## vacuum-separated HfO₂ (001) slab containing 6 cation planes and constructed from the non-centrosymmetric orthorhombic structure (space group Pca2_1), 1 by 2 cell, polar axis c, positive face takes up 3 OH⁻ and negative face an equal number of H⁺ per 52 Å² cell
one-shot HSE06 on r²SCAN+rVV10 orbitals and geometries results
remark: not checked against measurements; sensitive to the arrangement of H; the k-mesh can miss a band edge
ionization potential E_vac − E_VBM at the positively polarized surface: 7.94 eV
ionization energy (IE) at the face with negative polarization charge: 7.21 eV
χ (P⁺ surface): 2.37 eV
P− surface electron affinity: 1.64 eV
calculated band gap (counting any surface states): 5.57 eV

## free-standing (010) slab of monoclinic (P21/c) ZrO₂ with 6 cation layers, 1 O replaced by NH on each surface per 27 Å² cell
one-shot HSE06 on r²SCAN+rVV10 orbitals and geometries results
remark: not checked against measurements; sensitive to the arrangement of H; the k-mesh can miss a band edge
mean IE of the two faces: 6.95 eV
electron affinity averaged over both surfaces: 2.57 eV
calculated band gap (counting any surface states): 4.38 eV

## a free-standing (100) film of 7 cation layers cut from monoclinic (P21/c) Hf0.5Zr0.5O2, Hf and Zr in alternate planes, bare
HSE06 on r²SCAN+rVV10 geometries results
remark: this method missed its lab check; the k-mesh can miss a band edge
ionisation energy I from bulk Ev at the face with higher E_vac: 8.56 eV
ionisation energy from the bulk band edge (face with the lower vacuum level): 8.31 eV